1. monoclinic Ni2Pd4Pt3 in No. 12: r²SCAN DOS at E_F with SOC 0.96 per eV per atom
2. hexagonal Mg4Al3 in No. 191: r²SCAN Al 3p PDOS at E_F (states/eV/Al atom) 0.41